Calculated properties

Formula & System & Theory & Remark & Result \\
\hline
non-polar orthorhombic (Pbcn) HfO2 with Sc on 6.25% of the cation sites, compensating vacancies on 1.56% of the O sites and uncompensated vacancies on 1.56% of the O sites & stress-free, one quasi-random Hf30Sc2O62 cell & HSE06 on r²SCAN+rVV10 geometries & not checked against measurements & calculated electronic band gap (counting any defect levels) 2.27 eV \\
La,Ge-codoped t-HfO$_{2}$ (P42/nmc) with 12.5% La and 6.25% Ge on the cation sublattice and 3.12% of O sites vacant for charge compensation & cell and ions relaxed to zero stress, single Hf$_{26}$La$_{4}$Ge$_{2}$O$_{62}$ SQS cell & HSE06 & not checked against measurements; the tetragonal cell is distorted, and is tetragonal only on average & calculated electronic band gap (counting any defect levels) 5.77 eV \\
SrSnO$_{3}$ perovskite & +1% biaxial strain in the (001) film plane, Pnma symmetry & DD-PBE0 on r²SCAN+rVV10 geometries & not checked against measurements & calculated electronic band gap 3.97 eV \\
tetragonal HfO$_{2}$:Gd,Ta (P42/nmc, 6.25% Gd and 6.25% Ta relative to all cations) & cell and ions relaxed to zero stress, single Hf$_{28}$Gd$_{2}$Ta$_{2}$O$_{64}$ SQS cell & HSE06 & not checked against measurements; the tetragonal cell is distorted, and is tetragonal only on average; 4f levels left out & calculated electronic band gap (counting any defect levels) 5.48 eV \\
anatase TiO$_{2}$ supercell of 8 formula units with 1 Sr substituting for Ti and 2 F for O & most stable ordering identified (P-42m), optimized at zero stress & DD-PBE0 on r²SCAN+rVV10 geometries & not checked against measurements & calculated electronic band gap 3.74 eV \\
monoclinic HfO$_{2}$ (P21/c) with 6.25% of its metal sites occupied by Si and 3.12% of its O sites empty, the vacancies being uncompensated & cell and ions relaxed to zero stress, single Hf$_{30}$Si$_{2}$O$_{62}$ SQS cell & GGA-PBEsol & not checked against measurements & calculated electronic band gap (counting any defect levels) 2.14 eV \\
zb-AlN:Gd with Gd on 41.7% of cation sites & cell and ions relaxed to zero stress, single Al$_{28}$Gd$_{20}$N$_{48}$ SQS cell & HSE06 on r²SCAN+rVV10 geometries & this method missed its lab check; 4f levels left out & calculated electronic band gap (counting any defect levels) 3.07 eV \\
wurtzite GaN with La on 16.7% of the cation sites & (0001) film at -1% biaxial strain, one quasi-random Ga40La8N48 cell, lowest unconstrained path found for polarization reversal in 48 formula units & HSE06 on r²SCAN+rVV10 geometries & - & calculated electronic band gap (at the transition state) 2.45 eV \\
H-type MoS$_{2}$/WS$_{2}$ heterobilayer with AbA/CbC stacking (bottom/top) & site letters run upward, cations lowercase and anions uppercase, layers constrained to equal in-plane lattice constants & HSE06 on r²SCAN+rVV10 geometries & not checked against measurements & calculated electronic band gap 1.65 eV \\
1L-BN on polar 1L-In$_{2}$Te$_{3}$ (α-In$_{2}$Se$_{3}$ type) & √3×√3 on 1×1 cells, rotated by 30°, the polar layer strained to fit, the polar layer's dipole towards BN, which lies on its fourfold side & rev-vdW-DF2 with spin-orbit coupling & not checked against measurements & calculated electronic band gap 0.51 eV \\
180° wall between polar domains on the (21-30) plane of wurtzite GaN & IDB*-type boundary kinked every 2½ cells, advancing by displacement of its kinks, biaxially strained by +1% in the plane normal to the polar axis & HSE06 on r²SCAN+rVV10 geometries & not checked against measurements; small changes of the gap are unreliable & calculated electronic band gap (of a single domain, on the supercell's k-mesh) 3.10 eV; calculated electronic band gap (with the walls, on the supercell's k-mesh) 3.08 eV; VBM energy measured from the VBM of a single domain 0.05 eV; conduction band minimum relative to that of a single domain 0.02 eV \\
a parallel bilayer of MoS2 in AbA BcB stacking & under a vertical pressure of 1 GPa, sites lettered from the bottom, anions in capitals & rev-vdW-DF2 with spin-orbit coupling & not checked against measurements & calculated electronic band gap 1.15 eV \\